α-cristobalite SiO₂(101) with a single-silanol density of 4.9 nm⁻², band of the skeletal bend at CH bonded to two C and Hf (mixed with the skeletal bend at C bonded to three C and Hf; Hf-C stretch of C bonded to three C and Hf; the 3rd highest in wavenumber of 3 such; 2 modes per cell) at the reacting site after the step O-H* + Hf(MeCp)2Me(OMe) → O-Hf(MeCp)2Me* + MeOH, 1.6 nm² supercell
functional: DFT (PBEsol)
remark: such values missed their lab check in r2SCAN+rVV10; the product may have lower forms
harmonic wavenumber (intensity-weighted mean): 353 cm-1